electron-attachment-induced cleavage of vapor-phase S2Cl2 into neutral SSCl and the atomic chlorine anion, parent molecule: disulfur dichloride; ωB97M-V//ωB97X-D3(BJ) (remark: not checked against measurements); minimum energy thermochemically required for the reaction at 0 K: -1.37 eV
a-InZnO (In:Zn = 5:1), O atom (bonded to 4 In; 3.04 Å from the defect) at an O vacancy holding one H (charge +1; as H on metal; the missing O was bonded to 3 In; nearest metals In at 2.1 Å, In at 2.3 Å, In at 2.5 Å, In at 3.1 Å and In at 3.2 Å); r2SCAN (remark: such values missed their lab check; a learned potential made the glass); NQCC C_Q for ¹⁷O: -2.05 MHz; electric field gradient asymmetry parameter: 0.45
conversion of Al(CH3CH(CH2)CH3)3* and ScBr3* into Al(CH3CH(CH2)CH3)3Br* and ScBr2* on aluminum/scandium-terminated Al3Sc(111); rev-vdW-DF2 (remark: this method puts whole depositions too far uphill); energy of reaction with all species adsorbed separately: 1.01 eV
monoclinic hafnium oxide in P2_1/c, O self-interstitial (O_i), spin state with total moment 0 μB for defect charge 0 and 1 μB for defect charge -1; r2SCAN (remark: a lower electronic state was found; one charge is never the lowest (negative U); one vibration describes it poorly; from an extrapolated curve; such barriers missed their lab check, and real ones can be far lower); Marcus activation energy for electron capture by the defect in charge state 0: 0.00 eV
fluorosilicate glass (SiOF) with 7 atomic percent fluorine (model composition Si36F8O68), reaction Si-O + H2 → Si-H + H-O of one molecule with one Si-O bond, for a single 1.62 Å bond selected for its low transition-state energy, attacked Si coordinated by 1 F and 3 O, leaving O by 2 Si, Si–O–Si angle 135°; PBE0-D3(BJ) on r²SCAN+rVV10 geometries (remark: not checked against measurements; the glass is a bond-switching model); relative energy ΔE of the reactant complex (free gas + empty glass = 0): -0.13 eV
surface reaction Ru(C2H4)Cl(CO)3_ads → RuCl(CO)3_ads + C2H4_ads over Ru(0001); optB88-vdW//rev-vdW-DF2 (remark: the same calculation in rev-vdW-DF2 missed its lab check; a ligand is bound by another atom than usual; only an estimate, as no saddle converged); transition-state energy relative to the adsorbed reactant: 0.82 eV
reaction TaCp(NH)(CO)* → TaCp(CO)* + NH* on N-terminated ε-TaN(10-11); rev-vdW-DF2 (remark: this method puts whole depositions too far uphill); energy of reaction with all species adsorbed separately: -0.57 eV
gaseous TaF4(NCO), name: tetrafluoro(isocyanato)tantalum; PBE0-D3(BJ)//ωB97X-D3(BJ) (remark: not checked against measurements); vertical ionisation energy (VIE): 12.15 eV; IE_ad: 10.86 eV; EA_vert: 0.96 eV; adiabatic electron affinity E_ea: 1.39 eV; vertical detachment energy of the anion: 2.65 eV
HfO2 in the tetragonal P42/nmc structure with Ba replacing 6.25% of the cations, charge-balanced by vacancies on 3.12% of the O sites, coherent with the (001) plane of the polar phase at 0% biaxial strain, in its own most stable orientation, one SQS supercell (Hf30Ba2O62); r²SCAN+rVV10 (remark: the tetragonal cell is distorted, and is tetragonal only on average); mean Born charge of barium: 2.84 e; mean Born charge of hafnium: 5.18 e; mean Born charge of oxygen: -2.60 e
low-cristobalite SiO2(101) (single-silanol coverage: 4.9 nm⁻²), band of the symmetric In-C stretch of CH3 bonded to In (one mode per cell) at the reacting site after the step O-H* + InMe3 → O-InMe2* + CH4, supercell cross-section 1.6 nm²; r²SCAN+rVV10 (remark: the product may have lower forms); ⟨d⟩ of the stretching bonds: 2.139 Å; interatomic force constant along the bond axis, from the Cartesian Hessian: 10.4 eV/Å²
zinc-blende InP in F-43m, Nb on In's site, charge +2, no free-carrier scattering, 1e20 defects/cm³; HSE06 (partly with r²SCAN force constants) + T-matrix and Boltzmann transport (remark: the same calculation in r2SCAN missed its lab check on dopants that give free carriers; the defect's scattering is probably a little low; from a small supercell, whose images affect the defect strongly); drop in κ_lat at T = 300 K: 64 %; defect contribution to the thermal resistivity at 300 K: 25 m K/kW
the reaction CF2C(O)CC(CF)O* → CF2C(O)CCO* + CF* on Cu(111); optB88-vdW//rev-vdW-DF2 (remark: the same calculation in rev-vdW-DF2 missed its lab check); transition-state energy relative to the adsorbed reactant: 0.95 eV
aqueous cleavage of the Si-Ge bond of Si(OSiH3)3-GeH3 (a cluster model of SiGe under its native oxide) by F⁻, associative pathway, 3 additional explicit waters, etchant concentration 1 mol/L; ωB97M-V/C-PCM//B3LYP-D4 (remark: this method missed its lab check); ΔG of the reactant complex vs. separated reactants (25 °C): 50.9 kJ/mol; ΔG for forming the first intermediate, an adduct, from the separate reactants at 25 °C: 21.0 kJ/mol; Gibbs free energy change ΔG on going from the separated reactants to the second TS (Si–Ge scission) at 25 °C: 38.2 kJ/mol; ΔG of the second intermediate vs. separated reactants (bond broken, new group bound to the center, 25 °C): 15.1 kJ/mol; G(TS3, Si-O forming) − G(separated reactants) at 25 °C: 29.0 kJ/mol; Gibbs energy at 25 °C of the third reaction intermediate (bond broken, new group bonded to the center) minus that of the separated reactants: 28.2 kJ/mol
SiC in F-43m, recoiling C atom, bonded to 4 Si, 184-atom cell at 0 K, kicked about 3° off [100], 52° from pointing at a bonded neighbour, on a line that passes 0.2 Å from the C atom 4.3 Å ahead, one trajectory after a recoil of 18.8 eV; PBEsol on r²SCAN geometries (remark: not checked against measurements); E_stored (relaxed defect configuration): 10.49 eV
wurtzite GaN in P63mc, Sb on Ga's site; HSE06 (remark: a charge may not be stable; the host's gap may be too narrow); E(2+/1+) - E_VBM: 2.65 eV; E_CBM - E(2+/1+): 0.57 eV; E(1+/0) - E_VBM: 2.73 eV; E_CBM - E(1+/0): 0.48 eV
gas-phase dissociation SbCl2(OMe) → SbCl(OMe) + Cl; B2GP-PLYP-D3(BJ)//ωB97X-D3(BJ) (remark: not checked against measurements); D_0: 3.53 eV
cleavage of the Si–Br bond in Si(SiH3)3–Br (a cluster model of halogen-etched silicon) by HF in aqueous solution, associative pathway, 2 additional explicit waters, etchant concentration 1 mol/L; LC-ωPBE-D3(BJ)/SMD//B3LYP-D4 (remark: this method missed its lab check); ΔG of the reactant complex vs. separated reactants (25 °C): 30.1 kJ/mol; free energy of TS1 (Si–F formation with H transfer) relative to the isolated reactants at 25 °C: 35.8 kJ/mol; ΔG(INT) vs. separated reactants (adduct, 25 °C): 20.9 kJ/mol; Gibbs energy of the Si–Br cleavage/H-transfer transition state TS2 at 25 °C relative to the reactants at infinite separation: 54.4 kJ/mol; ΔG_PC relative to isolated reactants (T = 25 °C): 7.7 kJ/mol
the gas-phase ion-pair formation e⁻ + Ga(MeCp)Me → GaMe⁺ + MeCp⁻ + e⁻; ωB97M-V//ωB97X-D3(BJ) (remark: not checked against measurements); minimum energy thermochemically required for the reaction at 0 K: 7.32 eV
reaction Cu(dmap)* → Cu* + dmap* on Al-terminated θ-CuAl2(001), dmap: 1-dimethylamino-2-propoxide; harmonic transition-state theory on RPBE//rev-vdW-DF2 (remark: the surface itself rearranges; the saddle has no imaginary mode on a rigid slab); log10 of the reverse rate constant in s⁻¹ at 300 °C, per site at unit coverages: 9.0
V_O near the a-SiO2/a-InGaZnO4 interface, mixed Ga/In/Zn coordination (1/1/1), 6.4 Å inside a-InGaZnO4 from interface 1; TASK (remark: one site in one model; a nearby site is lower; a lower state of another sort isn't counted; a lower structure may be missing; the same calculation in HSE06 missed its lab check); effective correlation energy U (negative for negative-U behavior), charge state +1: -1.05 eV
In-Ga-Zn oxide (amorphous, 2:1:2 metal atomic ratio), O atom (bonded to 1 Ga and 3 Zn at 1.84 to 2.04 Å), no defects, quench #3; LAK on r²SCAN geometries (remark: such values missed their lab check; a learned potential made the glass; the sign means little, as η is near 1); NQCC C_Q for ¹⁷O: 2.14 MHz
otherwise clean GaAs(001)-β2(2×4), reaction AsH3(g) + CH3* → AsH2* + CH4(g) (exchange with a surface group; the molecule's H atom bonds to the surface group's C atom, and the rest of the molecule stays on the surface) at a surface Ga atom at the trench's edge, a neighbouring As bears H, 2.55 nm² cell; transition-state theory on rev-vdW-DF2//r²SCAN+rVV10 (remark: not checked against measurements); base-10 logarithm of the per-site rate (s⁻¹, per free site) of barrier crossing from the gas at 1 Torr and 400 °C: -4.3; base-10 logarithm of the per-site rate (s⁻¹, per free site) of barrier crossing from the gas at 1 Torr and 550 °C: -3.1; base-10 logarithm of the per-site rate (s⁻¹, per free site) of barrier crossing from the gas at 1 Torr and 700 °C: -2.2; log10 k_ads→TS (k in s⁻¹) at 400 °C: 2.6; log10 k_ads→TS (k in s⁻¹) at 550 °C: 4.3; log10 k_ads→TS (k in s⁻¹) at 700 °C: 5.5
zinc-blende Ge0.5Si0.5, substitutional Ga impurity at the Ge site (Ga_Ge), ordered approximant, net defect charge -1 e, 1×10²⁶ defects/m³, e-ph scattering omitted; r²SCAN + T-matrix and Boltzmann transport (remark: this method missed its lab check on dopants that give free carriers; the real, disordered material conducts heat much less well); mean inverse phonon lifetime at 0.5 THz from the defect mass difference alone: 1.6e-05 ns⁻¹; mean inverse phonon lifetime at 1 THz from the defect mass difference alone: 0.00027 ns⁻¹; mean inverse phonon lifetime at 1.5 THz from the defect mass difference alone: 0.0016 ns⁻¹; mean inverse phonon lifetime at 2 THz from the defect mass difference alone: 0.0069 ns⁻¹; mean inverse phonon lifetime at 3 THz from the defect mass difference alone: 0.11 ns⁻¹; mean inverse phonon lifetime at 4 THz from the defect mass difference alone: 0.18 ns⁻¹
a-GaZnO (Ga:Zn = 2:1), O atom (bonded to 3 Ga; 2.88 Å from the defect) at an O vacancy holding one H (charge +1; as H on metal; the missing O was bonded to 3 Ga; nearest metals Ga at 1.8 Å, Ga at 2.0 Å, Ga at 2.3 Å, Ga at 3.3 Å and Zn at 3.4 Å); r2SCAN (remark: such values missed their lab check; a learned potential made the glass); NQCC C_Q for ¹⁷O: 6.33 MHz; electric field gradient asymmetry parameter: 0.34
In-Ga-Zn oxide (amorphous, 4:2:3 metal atomic ratio), O atom (bonded to 4 In; 3.17 Å from the defect) at an O vacancy holding two H (charge +2; as one H on metal and a hydroxyl; the missing O was bonded to 3 In; nearest metals In at 2.0 Å, In at 2.2 Å, In at 2.2 Å, Ga at 3.0 Å and Zn at 3.1 Å); r2SCAN (remark: not checked against measurements; a learned potential made the glass; without the cell's charged background, about 0.2 eV higher per unit of positive charge; with the core hole its sign may differ); initial-state O 1s core-level shift (CLS) from the mean O binding energy in the defect-free film: -0.13 eV; initial-state oxygen 1s core-electron binding energy minus that of the same atom without the defect: 0.31 eV
In-Ga-Zn oxide (amorphous, 1:2:1 metal atomic ratio), O atom (bonded to 1 In, 1 Ga and 1 Zn; 3.19 Å from the defect) at an O vacancy holding one H (charge +1; as H on metal; the missing O was bonded to 1 In, 2 Ga and 1 Zn; nearest metals Ga at 1.8 Å, Ga at 2.1 Å, In at 2.2 Å, Zn at 2.4 Å and Zn at 3.6 Å); LAK on r²SCAN geometries (remark: such values missed their lab check; a learned potential made the glass); NQCC C_Q for ¹⁷O: 4.10 MHz
anatase TiO2(101) with 0.9 HCl per nm² adsorbed on the clean surface, 1.16 nm^2 surface supercell; r²SCAN+rVV10; Q_Bader (mean, before modification) of surface Ti that ends up bonded to 1 added Cl: 2.29 e; final-state mean Bader charge of surface titanium bonded to 1 added Cl: 2.31 e; starting mean length of the surviving Ti–O back bonds at surface Ti to which 1 added Cl will be bonded: 1.912 Å; mean bond distance from surface Ti carrying 1 added Cl to its back-bonded O neighbours, intact bonds, after modification: 1.987 Å
isolated neutral Zr–Mo atom pair, lowest-lying electronic state obtained; scalar-relativistic r²SCAN; HOMO eigenvalue at an interatomic distance of 0.7 Å: -3.68 eV; HOMO eigenvalue at an interatomic distance of 0.8 Å: -3.94 eV; HOMO eigenvalue at an interatomic distance of 0.9 Å: -4.61 eV; HOMO eigenvalue at an interatomic distance of 1 Å: -6.18 eV; HOMO eigenvalue at an interatomic distance of 1.1 Å: -5.67 eV; HOMO eigenvalue at an interatomic distance of 1.2 Å: -4.87 eV
Pb2ZrTiO6 in R3m, C on Pb's site, on the 3a site with 9 O neighbours at a mean 2.77 Å; G0W0 from r²SCAN + r²SCAN relaxation energies (remark: an unsure finite-size correction; the host's gap is unsure; not converged with the cell's size; not checked against measurements); E(3-/4-) - E_VBM: 3.04 eV
gas-phase DEA channel InH3(OH2) + e⁻ → InH2(OH2)⁻ (as loosely bound fragments) + H; CCSD(T)//ωB97X-D3(BJ) (remark: not checked against measurements); minimum energy thermochemically required for the reaction at 0 K: 1.55 eV
amorphous WO3 slab with a surface OH density of 4.1 per nm², modeling the native oxide on tungsten, tetrakis(dimethylamido)hafnium adsorbed on a full inhibitor layer of acetic acid (bound by AcOH + OH* → C2H3O2* + H2O; 3.4 per nm²), supercell area 1.46 nm², p_gas = 10 Pa; transition-state theory on HSE06-D3(BJ)//r²SCAN+rVV10 (remark: not checked against measurements; its electronic state is in doubt; may be too low, as electrons probably enter the slab's coarsely sampled conduction band; one patch of a glass that a learned potential made; with estimated vibrations); log₁₀ of the equilibrium fractional surface coverage of the undissociated molecule at 250 °C, reactions excluded: -8.9
In-Ga-Zn oxide (amorphous, 1:3:2 metal atomic ratio), Ga atom (bonded to 4 O; 3.03 Å from the defect) at an O vacancy holding one H (charge -1; as H on metal; the missing O was bonded to 2 In and 1 Ga; nearest metals Ga at 1.8 Å, In at 1.8 Å, In at 2.0 Å, Ga at 3.2 Å and Ga at 3.2 Å); r2SCAN (remark: such values missed their lab check; a learned potential made the glass; it may ionize in a larger cell; metals trap two of the electrons, and in HSE06 such forms are almost never as stable as charge +1); ⁷¹Ga quadrupolar coupling constant C_Q: 12.6 MHz; electric field gradient asymmetry parameter: 0.79